Calculated properties

Q: What does HSE06 on r2SCAN geometries give for a Ga atom (bonded to 4 O; 2.45 Å from the defect) at interstitial H (charge +1; as a hydroxyl; nearest metals Ga at 2.2 Å, Ga at 2.4 Å, Zn at 2.5 Å, Zn at 2.7 Å and Zn at 2.9 Å) in amorphous Ga-Zn-O with Ga:Zn = 1:2 (remark: such values missed their lab check; a learned potential made the glass)?
A: The NQCC C_Q for Ga-71 is 19.2 MHz.

Task: estimate the r2SCAN ΔSCF on HSE06 geometries result for an O atom (bonded to 3 Hf at 2.02 to 2.07 Å; 3.2 Å from the defect's centre; 3.6 Å into the amorphous HfO2 from the interface) at a Si dangling bond (backed by two Si and one O) with added NH2 (charge 0; 0.4 Å into the amorphous HfO2 from the interface) in a stack of HfO2 on Si(001) (remark: atoms' shifts narrowly missed their lab check; one small model of the interface).
Answer: O 1s binding energy shift with respect to the same atom without the defect -0.11 eV

Q: What does transition-state theory on HSE06-D3(BJ)//r2SCAN+rVV10 with a ωB97M-V cluster correction give for the reaction O-WCl4* + BEt3 → O-WEtCl3* + BEt2Cl (ligand swap with a co-reactant; following O-H* + WCl5 → O-WCl4* + HCl; the grafted W is bonded to one O and one OH of the surface) on hydroxylated α-cristobalite SiO₂(101) with 4.9 single silanols per nm² (1.63 nm² surface cell) (remark: not checked against measurements; the reference surface relaxed to a lower form)?
A: The log10 of the rate coefficient in s⁻¹ for crossing the barrier out of the adsorbed state at 100 °C is -2.4, the log10 of the rate coefficient in s⁻¹ for crossing the barrier out of the adsorbed state at 200 °C is 0.7, the log10 of the rate coefficient in s⁻¹ for crossing the barrier out of the adsorbed state at 300 °C is 2.7 and the log10 of the rate coefficient in s⁻¹ for crossing the barrier out of the adsorbed state at 400 °C is 4.1.

Task: estimate the ωB97M-V/SMD//B3LYP-D4 result for the aqueous cleavage of the Si-Ge bond of SiH2-Ge on an edge of a ten-atom cage cut from silicon and capped with H, as on a (100) face, with Si elsewhere (a cluster model of SiGe) by water (pure water, 3 explicit water molecules added, direct reaction, no adduct formed) (remark: this method missed its lab check).
Answer: reactant complex (RC) electronic energy relative to infinitely separated reactants -23.8 kJ mol⁻¹, electronic energy of the first transition state relative to the separated reactants (Si-O forms, Si-Ge breaks and 2 H transfers) 57.8 kJ/mol, E_el(INT, bond broken, new group on the center) − E_el(separated reactants) 40.0 kJ mol⁻¹, electronic energy of TS2 (2 H transfers) relative to the separated reactants 69.1 kJ mol⁻¹ and product complex (PC) electronic energy relative to infinitely separated reactants -53.3 kJ mol⁻¹

Task: estimate the r2SCAN on HSE06 geometries result for W on Hf's site next to interstitial H in HfZrO4 (Pc) (polar orthorhombic phase, Hf and Zr in alternate (001) planes, charge 0, spin 1/2, about C1 symmetry, nucleus: W with 1 H at 1.65 Å and 7 O at 2.05 to 2.22 Å, part of the defect and with the most spin) (remark: transition-metal guests' couplings missed their lab check; the orbital term is left out, and may be large; the isotropic part lacks core polarization; in a test radical the isotropic part was over 25% off the all-electron value).
Answer: axial part b of the tungsten-183 hyperfine interaction (A∥ = a_iso + 2b) -30.2 MHz

Q: What does rev-vdW-DF2 give for CH₃CH₂CHC/Rh(100) (remark: this method missed its lab check)?
A: The ΔE_form (ref. CH₄(g) and H₂(g)) is 2.34 eV.

Q: What does TASK on r2SCAN geometries give for chlorine-doped ZnTe (F-43m) with a dopant concentration of 2.8×10²⁰ atoms/cm³ (1.56% of the tellurium replaced) (neutral dopant repeated periodically, cell clamped at the dopant-free r2SCAN+rVV10 lattice, SO coupling ignored) (remark: not checked against measurements)?
A: The change in VBM energy due to doping, with the host atom cores as reference is -0.035 eV, the remaining spectral weight at the top of the valence band is 97 %, the Cl character at the top of the valence band is 0.2 %, the host-core-aligned shift of the conduction band minimum (CBM) with doping is -0.247 eV, the spectral weight retained by the conduction band edge is 54 % and the Cl contribution to the conduction band minimum is 3.8 %.

Task: estimate the r2SCAN+rVV10 result for a polar o-phase (Pca21) HfO₂ (111) film with 6 layers of metal ions and vacuum on both sides (polar axis c, 1 OH⁻ on the positive face and 1 H⁺ on the negative face, with 2 Al for Hf and 1 O vacancy per 45 Å² cell, dopants in the outermost cation layer at the negative face) (remark: this method missed its lab check; includes a lasting rearrangement of the host; the doped film is only metastable with the dopants in the middle).
Answer: dopant site energy relative to the mid-film position (negative = more stable) -0.808 eV per Al

Task: estimate the r2SCAN on HSE06 geometries result for the C_O–Mg_Al center in α-alumina (R3̄c, no. 167) (charge -1, spin 1, about C1 symmetry, nucleus: O with 3 Al at 1.81 to 1.99 Å and 1 Mg at 2.08 Å, 2.65 Å from the atom with the most spin).
Answer: ¹⁷O quadrupole coupling constant 2.48 MHz and N↑ − N↓ in the atom's Voronoi cell 0.059 electrons

Task: estimate the BEEF-vdW + harmonic transition-state theory on rescaled rev-vdW-DF2 geometries and vibrations result for inward transport of hydrogen atoms at the (101̄0)-oriented ruthenium surface (10 H per cell (14.4 nm⁻²), the most weakly bound one diffusing from its most stable site in the first 2.15 Å to the most stable site 2.15–4.3 Å below the surface while the others stay on the surface, no tunneling) (remark: not checked against measurements).
Answer: log₁₀[k(200 °C)/s⁻¹] 5.2, log₁₀[k(300 °C)/s⁻¹] 6.6 and log₁₀[k(400 °C)/s⁻¹] 7.5

Q: What does PBEsol on HSE06 geometries give for the Cl_O–Li_Ga center in β-gallium oxide (charge +1, spin 1, on the Ga site with 4 O at a mean 1.84 Å and the O site with 3 Ga at a mean 1.91 Å, about Cs symmetry, nucleus: Ga with 4 O at 1.82 to 1.89 Å, 1.89 Å from the atom with the most spin, mean of 2 alike) (remark: the isotropic part lacks core polarization)?
A: The ⁶⁹Ga isotropic hyperfine coupling is -32.4 MHz and the dipolar hyperfine coupling T(⁶⁹Ga) (A∥ = A_iso + 2T) is 0.75 MHz.

Q: What does HSE06 on r2SCAN geometries give for a Ga atom (bonded to 4 O; 2.59 Å from the defect) at interstitial H (charge +1; as a hydroxyl; nearest metals Ga at 2.3 Å, Ga at 2.4 Å, Ga at 2.5 Å, Ga at 2.6 Å and Ga at 3.4 Å) in amorphous Ga-Zn-O with Ga:Zn = 5:1 (remark: such values missed their lab check; a learned potential made the glass; includes a lasting rearrangement of the glass)?
A: The NQCC C_Q for Ga-71 is 23.7 MHz.

Q: What does r2SCAN ΔSCF give for the Sr_Hf–Ta_Hf center in monoclinic hafnium oxide (P2₁/c, no. 14) (charge -1, atom: O with 1 Ta at 1.94 Å, 1 Hf at 1.99 Å and 1 Sr at 2.28 Å, 1.9 Å from the defect) (remark: such values missed their lab check)?
A: The O 1s binding energy shift with respect to the corresponding site in the pristine bulk is -0.25 eV, the O 1s BE shift referenced to the mean over O sites in the pristine host is -0.49 eV, the initial-state contribution to the O 1s core-level shift relative to the same site in the perfect crystal is -0.21 eV and the screening contribution to the O 1s binding-energy shift with respect to the corresponding site in the pristine crystal is -0.04 eV.

Q: What does harmonic transition-state theory on rev-vdW-DF2 give for the reaction MoF5* → MoF4* + F* on Mo(110) precovered with 7.1 CH3 per nm² (1.12 nm² cell) (remark: this method missed its lab check on clean surfaces' barriers; the layer rearranges into a higher form than its reference, and a lower one may exist; the barrier may be too high, as the path starts above the reactants' lowest state; may be too fast, as any rise to the separated fragments isn't counted)?
A: The lg(k_fwd/s⁻¹) at 200 °C is 7.3, the lg(k_fwd/s⁻¹) at 300 °C is 8.3 and the lg(k_fwd/s⁻¹) at 400 °C is 9.0.

Task: estimate the HSE06 hybrid DFT result for the Al_Si–Ti_Si center in beta-silicon nitride (charge 0, spin 1/2, about C1 symmetry, nucleus: Ti with 4 N at 1.83 to 1.89 Å, part of the defect, 4.48 Å from the atom with the most spin).
Answer: N↑ − N↓ in the atom's Voronoi cell -0.001 electrons and d contribution to the site's PAW-sphere spin magnetisation -0.001 electrons

Task: estimate the rev-vdW-DF2 result for the reaction Si₃H₈* → SiH₃SiH₂* + SiH₃* on Si-terminated TaSi₂(101̄2) precovered with 3.9 N(CH₃)₂ per nm² (surface cell area 1.53 nm²) (remark: this method missed its lab check on clean surfaces' barriers; the surface itself rearranges; the layer rearranges into a higher form than its reference, and a lower one may exist; only an estimate, as no saddle converged; it binds differently on the clean surface; the clean surface's value is doubtful).
Answer: change in apparent activation energy relative to the clean surface, both measured from the gas phase 1.87 eV

Task: estimate the RPBE on r2SCAN+rVV10 geometries result for a shorted capacitor of tetragonal (P4mm) PbZr0.5Ti0.5O3 (001) between Pd(001) electrodes (17 cation planes thick, ending in (Zr,Ti)O2, ordered alloy, fcc Pd strained to fit the film, abrupt single-domain model) (remark: the same calculation in HSE06 missed its lab check; sensitive to spin).
Answer: φ_Bn at the interface where P points from the electrode into the film 1.52 eV, electron Schottky barrier height with polarization pointing toward the interface 0.40 eV, φ_Bp at the interface where P points from the electrode into the film 0.99 eV and φ_Bp at the interface where P points from the film into the electrode 2.10 eV

Q: What does optB88-vdW//rev-vdW-DF2 give for the surface reaction CHNH* → HCN* + H* on aluminum-terminated D023-ZrAl₃(110) (remark: the same calculation in rev-vdW-DF2 missed its lab check)?
A: The reaction barrier measured from the adsorbed reactant is 1.25 eV.

Task: estimate the rev-vdW-DF2 result for tin ad-atom on a free-standing InSe sheet one layer thick (remark: a further charge may be stable).
Answer: stable defect charge q (E_F = midgap) 1 e

Q: What does RPBE on r2SCAN geometries give for dissolved Ca in MoC (P-6m2) (rich limits set by the pure elements or spontaneous vacancies, ignoring other compounds) (remark: the same calculation in r2SCAN missed its lab check; this route is in doubt)?
A: The equilibrium E_a for Mo-vacancy-assisted diffusion from the ground-state site, Mo-rich is 7.82 eV and the equilibrium activation energy Q for diffusion via Mo vacancies in the C-rich limit, measured from its lowest-energy site is 7.46 eV.

Q: What does r2SCAN+rVV10 give for a short-circuited TiN(111)/Al₀.₆₇Sc₀.₃₃N(0001)/TiN(111) capacitor with a wurtzite film and Ti-terminated electrodes (8 cation layers, zigzag-chain ordered alloy, rock-salt TiN lattice-matched to the film, abrupt monodomain, interfacial electrode metal plane at the top interface substituted by W, polarization directed away from the top interface) (remark: not checked against measurements; the electrode is strained by up to 5.6%; an electrode reconstructed)?
A: The ΔΦ_Bn at the top interface vs. the unmodified interface is 0.00 eV.

Task: estimate the HSE06 + transition-state theory with r2SCAN prefactors result for two H trapped at one O vacancy in amorphous In–Ga–Zn–O with an In:Ga:Zn cation ratio of 1:1:2 (site mean) (remark: a learned potential made the glass; not checked against measurements; in r2SCAN it would probably ionise first at some sites).
Answer: log₁₀(k/s⁻¹), 2 M–H → H₂ via the lowest barrier, charge state 0, 100 °C -2.1, log₁₀(k/s⁻¹), 2 M–H → H₂ via the lowest barrier, charge state 0, 250 °C 2.4 and log₁₀(k/s⁻¹), 2 M–H → H₂ via the lowest barrier, charge state 0, 400 °C 4.9

Task: estimate the r2SCAN+rVV10//rev-vdW-DF2 result for the reaction Pt(CH3)2(CO)2* → Pt(CH2)(CH3)(CO)2* + H* on Pt(111) (remark: the same calculation in rev-vdW-DF2 missed its lab check).
Answer: reaction barrier measured from the adsorbed reactant 0.72 eV and E_TS − E(gas-phase reactant) -2.51 eV

Task: estimate the HSE06 on r2SCAN geometries result for an In atom (bonded to 6 O; to 5 O without the defect; 3.57 Å from the defect) at an O vacancy holding two H (charge 0; as two H on metals; the missing O was bonded to 1 In, 1 Ga and 1 Zn; nearest metals Ga at 1.7 Å, Zn at 2.1 Å, In at 2.2 Å, Zn at 3.4 Å and Ga at 3.5 Å) in amorphous multicomponent oxide with In, Ga and Zn cations in a mole ratio of 2:1:2 (remark: such values missed their lab check, which had only other elements; a learned potential made the glass).
Answer: indium-115 quadrupolar coupling C_Q 206 MHz